Computed values

[r2SCAN meta-GGA] Ir3ScC in Pm-3m, cubic: ρ_calc = 15.18 g cm⁻³, decomposition energy (negative if stable) = 333 meV atom⁻¹, cohesion energy = 6.85 eV/atom, density of states at the Fermi level = 0.37 per eV per atom